Computed values

regular-density glassy SiO2 (structure created by bond switching), one He atom, bottleneck of one cell, ring = 7 Si + 7 O, d(bottleneck center–nearest atom) = 2.44 Å in the unperturbed host, guest–host d_min = 2.47 Å for He···O; r²SCAN+rVV10 (remark: the glass is a bond-switching model); hopping distance for the barrier crossing: 4.1 Å; maximum net displacement of a glass atom in the jump over the barrier: 0.1 Å; diffusion barrier of that individual hop from its less stable site, with coarser settings: 0.10 eV; ΔE‡ for that one hop from the deeper to the shallower site (coarser settings): 0.11 eV
P2O5-SiO2 glass with an atomic ratio Si:P of 8:1 (model composition Si32P4O74), one Ne atom, at the bottleneck of one simulation cell, within a ring of 5 Si, 1 P and 6 O, centered 2.13 Å from the nearest atom of the unperturbed glass, shortest contact Ne···O 2.40 Å; r²SCAN+rVV10 (remark: the glass is a bond-switching model); hopping distance for the barrier crossing: 4.1 Å; maximum net displacement of a glass atom in the jump over the barrier: 0.2 Å; diffusion barrier of that individual hop from its less stable site, with coarser settings: 0.52 eV; ΔE‡ for that one hop from the deeper to the shallower site (coarser settings): 0.65 eV
porous carbon-doped oxide (SiCOH) with a methyl-to-silicon ratio of 2:3 (Si27C18O45H54 supercell), one HF molecule, at one supercell's bottleneck, with a closest H–H contact of 1.92 Å and its centre 2.56 Å from the nearest atom of the empty host; r²SCAN+rVV10 (remark: the glass is a bond-switching model; a lower path may be missing); hopping distance for the barrier crossing: 4.5 Å; maximum net displacement of a glass atom in the jump over the barrier: 0.4 Å; diffusion barrier of that individual hop from its less stable site, with coarser settings: 0.23 eV; ΔE‡ for that one hop from the deeper to the shallower site (coarser settings): 0.32 eV